Simulation summary

When orthorhombic BiAuO$_3$ (Cmcm) is calculated with HSE, the theoretical least direct gap is 1.51 eV, the theoretical band gap with spin-orbit coupling is 0.87 eV and the theoretical least direct gap with spin-orbit coupling is 1.52 eV.
When orthorhombic CrSn$_2$F$_{11}$ (Iba2) is calculated with HSE, the theoretical least direct gap is 4.32 eV and the theoretical band gap with spin-orbit coupling is 4.32 eV.
We ran HSE on orthorhombic ordered CsBr$_{0.75}$Cl$_{0.25}$ (Cmmm) and found that its theoretical least direct gap is 5.65 eV, its theoretical band gap with spin-orbit coupling is 5.48 eV and its theoretical least direct gap with spin-orbit coupling is 5.48 eV.
We ran HSE on monoclinic RbNiUS$_4$ (P2$_1$/m) and found that its theoretical least direct gap is 0.71 eV.
We ran HSE on Cu2AsO4 (P-1) and found that its theoretical least direct gap is 1.31 eV.
We ran HSE on PrOsH5 (Cmcm) (remark: 4f levels left out) and found that its theoretical least direct gap is 2.54 eV, its theoretical band gap with spin-orbit coupling is 2.39 eV and its theoretical least direct gap with spin-orbit coupling is 2.46 eV.
When MgSb2O2(PO4)2 (P1) is calculated with r²SCAN, the theoretical least direct gap is 3.22 eV and the theoretical band gap with spin-orbit coupling is 3.07 eV.
When MnSnTeO6 (P321) is calculated with HSE, the theoretical least direct gap is 2.05 eV and the theoretical band gap with spin-orbit coupling is 2.06 eV.
We ran HSE on TlInGa2Cl8 (P-3) and found that its theoretical least direct gap is 4.60 eV, its theoretical band gap with spin-orbit coupling is 4.34 eV and its theoretical least direct gap with spin-orbit coupling is 4.43 eV.
When PbC4N6 (Pnma) is calculated with HSE, the theoretical least direct gap is 4.77 eV, the theoretical band gap with spin-orbit coupling is 4.18 eV and the theoretical least direct gap with spin-orbit coupling is 4.18 eV.
When monoclinic TlUTe$_2$Br (P2$_1$/m) is calculated with HSE, the theoretical least direct gap is 1.44 eV.
We ran HSE on orthorhombic CuN$_4$S$_4$Cl$_2$ (Pnma) and found that its theoretical least direct gap is 2.76 eV.